Computed values

Y6Pt2Te3Se in C2/m by r2SCAN+rVV10 => elastic constant (C44) 38.3 GPa, elastic constant (C55) 38.7 GPa, elastic constant (C66) 33.7 GPa, elastic constant (C15) -14.5 GPa, elastic constant (C25) 13.8 GPa, elastic constant (C35) -1.3 GPa
La5Ni4 in C2/m by r2SCAN meta-GGA => elastic constant (C11) 46.4 GPa, elastic constant (C12) 27.9 GPa, elastic constant (C13) 32.1 GPa, elastic constant (C22) 82.4 GPa, elastic constant (C23) 36.0 GPa, elastic constant (C33) 55.4 GPa
tetragonal LaY2Sb2 in P4/mbm, tetragonal by r2SCAN+rVV10 => elastic constant (C11) 129 GPa, elastic constant (C12) 37.4 GPa, elastic constant (C13) 29.9 GPa, elastic constant (C33) 116 GPa, elastic constant (C44) 36.8 GPa, elastic constant (C66) 46.2 GPa
orthorhombic CaLaZn3 in Cmcm, orthorhombic by r2SCAN meta-GGA => elastic constant (C44) 28.6 GPa, elastic constant (C55) 16.0 GPa, elastic constant (C66) 12.0 GPa
rhombohedral Y3NbFe8 in R3m, rhombohedral by r2SCAN meta-GGA => elastic constant (C11) 203 GPa, elastic constant (C12) 70.7 GPa, elastic constant (C13) 64.9 GPa, elastic constant (C33) 211 GPa, elastic constant (C44) 60.2 GPa, elastic constant (C14) -6.1 GPa
monoclinic C10H24BrN2NaO5 in C2, monoclinic by r2SCAN+rVV10 => elastic constant (C44) 7.2 GPa, elastic constant (C55) 5.1 GPa, elastic constant (C66) 8.9 GPa, elastic constant (C15) 2.2 GPa, elastic constant (C25) 0.8 GPa, elastic constant (C35) -0.9 GPa
hexagonal SrRu2O6 in P63/mcm, hexagonal by r2SCAN meta-GGA => elastic constant (C11) 212 GPa, elastic constant (C12) 121 GPa, elastic constant (C13) 63.1 GPa, elastic constant (C33) 112 GPa, elastic constant (C44) 31.5 GPa
monoclinic Li2CrF6 in P21/c, monoclinic by r2SCAN+U => elastic constant (C11) 90.6 GPa, elastic constant (C12) 52.3 GPa, elastic constant (C13) 29.8 GPa, elastic constant (C22) 90.8 GPa, elastic constant (C23) 29.7 GPa, elastic constant (C33) 111 GPa
orthorhombic Sr7GeN6 in Pbcn, orthorhombic by r2SCAN meta-GGA => elastic constant (C44) 39.9 GPa, elastic constant (C55) 49.2 GPa, elastic constant (C66) 39.3 GPa
CaCo(CO3)2 in R-3 by r2SCAN+U => elastic constant (C15) -13.2 GPa
NaLi2Cu2O4 in C2/m by r2SCAN meta-GGA => elastic constant (C11) 168 GPa, elastic constant (C12) 70.7 GPa, elastic constant (C13) 47.0 GPa, elastic constant (C22) 320 GPa, elastic constant (C23) 33.4 GPa, elastic constant (C33) 77.7 GPa
cubic YbNiH3 in Pm-3m, cubic by r2SCAN meta-GGA => elastic constant (C11) 192 GPa, elastic constant (C12) 75.9 GPa, elastic constant (C44) 60.3 GPa
monoclinic Cu3SiSeS3 in Cm, monoclinic by r2SCAN meta-GGA => elastic constant (C11) 138 GPa, elastic constant (C12) 46.0 GPa, elastic constant (C13) 72.9 GPa, elastic constant (C22) 133 GPa, elastic constant (C23) 74.2 GPa, elastic constant (C33) 117 GPa
rhombohedral BaSrSeS in R3m, rhombohedral by r2SCAN+rVV10 => elastic constant (C11) 81.1 GPa, elastic constant (C12) 24.7 GPa, elastic constant (C13) 33.0 GPa, elastic constant (C33) 75.2 GPa, elastic constant (C44) 37.6 GPa, elastic constant (C14) 11.8 GPa
Pd8Cu2Ge in C2/m by r2SCAN meta-GGA => elastic constant (C11) 259 GPa, elastic constant (C12) 145 GPa, elastic constant (C13) 124 GPa, elastic constant (C22) 195 GPa, elastic constant (C23) 159 GPa, elastic constant (C33) 254 GPa
monoclinic Pd8Au2Ge in C2/m, monoclinic by r2SCAN meta-GGA => elastic constant (C11) 272 GPa, elastic constant (C12) 124 GPa, elastic constant (C13) 119 GPa, elastic constant (C22) 196 GPa, elastic constant (C23) 156 GPa, elastic constant (C33) 251 GPa
Ca2LuNbO6 in P21/c by r2SCAN meta-GGA => elastic constant (C44) 91.3 GPa, elastic constant (C55) 78.4 GPa, elastic constant (C66) 94.9 GPa, elastic constant (C15) 0.5 GPa, elastic constant (C25) 10.3 GPa, elastic constant (C35) -14.5 GPa
C7H5MnNO5 in P21/c by r2SCAN+rVV10 => elastic constant (C46) 6.8 GPa
triclinic Cu7Ag in P-1, triclinic by r2SCAN meta-GGA => elastic constant (C11) 237 GPa, elastic constant (C12) 117 GPa, elastic constant (C13) 105 GPa, elastic constant (C22) 217 GPa, elastic constant (C23) 121 GPa, elastic constant (C33) 226 GPa
monoclinic HfTi2TaN4 in P2/m, monoclinic by r2SCAN meta-GGA => elastic constant (C44) 213 GPa, elastic constant (C55) 208 GPa, elastic constant (C66) 177 GPa, elastic constant (C15) -51.2 GPa, elastic constant (C25) 54.5 GPa, elastic constant (C35) 5.3 GPa
orthorhombic Sr2AgAu in Amm2, orthorhombic by r2SCAN meta-GGA => elastic constant (C11) 58.8 GPa, elastic constant (C12) 29.4 GPa, elastic constant (C13) 28.1 GPa, elastic constant (C22) 51.0 GPa, elastic constant (C23) 23.8 GPa, elastic constant (C33) 55.7 GPa
monoclinic In7Cr9S24 in Cm, monoclinic by r2SCAN meta-GGA => elastic constant (C11) 116 GPa, elastic constant (C12) 46.9 GPa, elastic constant (C13) 41.3 GPa, elastic constant (C22) 116 GPa, elastic constant (C23) 40.5 GPa, elastic constant (C33) 126 GPa
tetragonal GdIr4B4 in P42/n, tetragonal by r2SCAN meta-GGA => elastic constant (C16) 36.5 GPa
orthorhombic Sc2Zn2Ga in Cmmm, orthorhombic by r2SCAN meta-GGA => elastic constant (C44) 45.2 GPa, elastic constant (C55) 54.7 GPa, elastic constant (C66) 66.0 GPa